Calculated properties

When SrMgZn17 (R3m) is calculated with r2SCAN, the N_4d(EF) of Sr in states/(eV·Sr atom) is 0.79 and the N_3d(EF) of Zn in states/(eV·Zn atom) is 0.007.
When Al6Au2Pd (#71) is calculated with r2SCAN, the N_4d(EF) of Pd in states/(eV·Pd atom) is 0.11, the N_5d(EF) of Au in states/(eV·Au atom) is 0.063 and the N_3p(EF) of Al in states/(eV·Al atom) is 0.35.
We ran r2SCAN on CuGa2 (#140) and found that its N_3d(EF) of Cu in states/(eV·Cu atom) is 0.11, its N_4s(EF) of Ga in states/(eV·Ga atom) is 0.091 and its N_4p(EF) of Ga in states/(eV·Ga atom) is 0.32.
When MgPt4Sb3Sr2 (#115) is calculated with r2SCAN, the N_4d(EF) of Sr in states/(eV·Sr atom) is 0.37, the N_5d(EF) of Pt in states/(eV·Pt atom) is 0.31, the N_5s(EF) of Sb in states/(eV·Sb atom) is 0.045 and the N_5p(EF) of Sb in states/(eV·Sb atom) is 0.41.
We ran r2SCAN on CuLa2Rh3Sn4 (#115) and found that its N_5d(EF) of La in states/(eV·La atom) is 0.85, its N_4f(EF) of La in states/(eV·La atom) is 0.10, its N_4d(EF) of Rh in states/(eV·Rh atom) is 0.65, its N_3d(EF) of Cu in states/(eV·Cu atom) is 0.14, its N_5s(EF) of Sn in states/(eV·Sn atom) is 0.049 and its N_5p(EF) of Sn in states/(eV·Sn atom) is 0.50.
When Sr6RuIr2O12 (C2/m) is calculated with r2SCAN, the N_4d(EF) of Sr in states/(eV·Sr atom) is 0.034, the N_4d(EF) of Ru in states/(eV·Ru atom) is 0.43, the N_5d(EF) of Ir in states/(eV·Ir atom) is 1.27 and the N_2p(EF) of O in states/(eV·O atom) is 0.15.
When LuCuGa2 (Cmcm) is calculated with r2SCAN, the N_5d(EF) of Lu in states/(eV·Lu atom) is 0.62, the N_4f(EF) of Lu in states/(eV·Lu atom) is 0.002, the N_3d(EF) of Cu in states/(eV·Cu atom) is 0.13, the N_4s(EF) of Ga in states/(eV·Ga atom) is 0.055 and the N_4p(EF) of Ga in states/(eV·Ga atom) is 0.23.
When Au10Ga2Bi (P-1) is calculated with r2SCAN, the N_5d(EF) of Au in states/(eV·Au atom) is 0.084, the N_4s(EF) of Ga in states/(eV·Ga atom) is 0.12, the N_4p(EF) of Ga in states/(eV·Ga atom) is 0.31, the N_6s(EF) of Bi in states/(eV·Bi atom) is 0.021 and the N_6p(EF) of Bi in states/(eV·Bi atom) is 0.76.
When Al5Ru6Zn (#71) is calculated with r2SCAN, the N_4d(EF) of Ru in states/(eV·Ru atom) is 1.50, the N_3d(EF) of Zn in states/(eV·Zn atom) is 0.081 and the N_3p(EF) of Al in states/(eV·Al atom) is 0.17.
When C3Hf8In2N3 (#164) is calculated with r2SCAN, the N_5d(EF) of Hf in states/(eV·Hf atom) is 0.35, the N_5s(EF) of In in states/(eV·In atom) is 0.021, the N_5p(EF) of In in states/(eV·In atom) is 0.14, the N_2p(EF) of C in states/(eV·C atom) is 0.036 and the N_2p(EF) of N in states/(eV·N atom) is 0.050.
When NiO9Sr3Tc2 (#164) is calculated with r2SCAN+U, the N_4d(EF) of Sr in states/(eV·Sr atom) is 0.032, the N_3d(EF) of Ni in states/(eV·Ni atom) is 0.035, the N_4d(EF) of Tc in states/(eV·Tc atom) is 0.87 and the N_2p(EF) of O in states/(eV·O atom) is 0.13.
When B2Ni13Pr3 (#191) is calculated with r2SCAN, the N_5d(EF) of Pr in states/(eV·Pr atom) is 0.29, the N_3d(EF) of Ni in states/(eV·Ni atom) is 0.52 and the N_2p(EF) of B in states/(eV·B atom) is 0.19.
When La2Co2Zn3 (C2/m) is calculated with r2SCAN, the N_5d(EF) of La in states/(eV·La atom) is 0.68, the N_4f(EF) of La in states/(eV·La atom) is 0.084, the N_3d(EF) of Co in states/(eV·Co atom) is 0.71 and the N_3d(EF) of Zn in states/(eV·Zn atom) is 0.008.
We ran r2SCAN on AuNiTiZn (#216) and found that its N_3d(EF) of Ti in states/(eV·Ti atom) is 1.52, its N_3d(EF) of Ni in states/(eV·Ni atom) is 0.80, its N_5d(EF) of Au in states/(eV·Au atom) is 0.16 and its N_3d(EF) of Zn in states/(eV·Zn atom) is 0.009.
When AuCu2Sr8 (#12) is calculated with r2SCAN, the N_4d(EF) of Sr in states/(eV·Sr atom) is 0.69, the N_3d(EF) of Cu in states/(eV·Cu atom) is 0.033 and the N_5d(EF) of Au in states/(eV·Au atom) is 0.025.
We ran r2SCAN on Co2HfY (#123) and found that its N_4d(EF) of Y in states/(eV·Y atom) is 0.40, its N_5d(EF) of Hf in states/(eV·Hf atom) is 0.41 and its N_3d(EF) of Co in states/(eV·Co atom) is 0.19.